According to ωB97X-D3(BJ), the gas-phase reaction SiCl3(CH2CH2CH3) + Si(CH3)(OSiH3)3 → SiCl2(CH3)(CH2CH2CH3) + SiCl(OSiH3)3 (second reactant: a molecular model of a methyl; surface modeled: a low-k organosilicate) has a distance between the Si and Cl atoms of the reacting bond in the first reactant of 2.04 Å, a Mayer bond order of the first reactant's reacting silicon–chlorine bond of 1.20, a q_Hirshfeld(Si) in the first reactant of 0.36 e, a Si–C interatomic distance for the bond undergoing reaction in the second reactant of 1.84 Å, a Mayer's bond order for the reacting silicon-carbon bond in the second-listed reactant of 1.22 and a Hirshfeld charge q(Si) at the reaction centre of the second reactant of 0.57 e.
At the ωB97X-D3(BJ) level, the gas-phase reaction SiCl3(CH2CH2CH3) + Si(OH)2(OSiH3)2 → Si(OH)(OSiH3)2(OSiCl2(CH2CH2CH3)) + HCl (second reactant: a molecular model of a geminal silanol; surface modeled: silica) shows a distance between the Si and Cl atoms of the reacting bond in the first reactant of 2.04 Å, a Mayer bond order of the first reactant's reacting silicon–chlorine bond of 1.20, a q_Hirshfeld(Si) in the first reactant of 0.36 e, a H–O interatomic distance for the bond undergoing reaction in the second reactant of 0.96 Å and a Mayer's bond order for the reacting hydrogen-oxygen bond in the second-listed reactant of 0.93.
At the ωB97X-D3(BJ) level, the transition state of the gas-phase oxidative addition Ru(C2H5)Cp(CO) + SiH2Cl2 → Ru(SiH2Cl)(C2H5)CpCl(CO) (on the singlet potential energy surface) shows a distance between the Si and Cl atoms of the bond being broken of 2.14 Å, a MBO(Si–Cl) for the breaking bond of 0.87, a distance between the Ru and Si atoms of the bond being made of 2.70 Å, a Mayer bond order (MBO) of the Ru–Si bond being formed of 0.35, a distance between the Ru and Cl atoms of the bond being made of 2.42 Å and a Mayer bond order (MBO) of the Ru–Cl bond being formed of 0.51.
According to ωB97X-D3(BJ), gaseous SiCl2(OtBu)⁻ (singlet, anion of: (tert-butoxo)dichlorosilicon) has a distance from the silicon centre to a ligand chlorine atom of 2.257 Å, a Si–O separation of 1.677 Å, a Cl-Si-Cl bond angle of 95 deg and a θ_Cl-Si-O of 101 deg.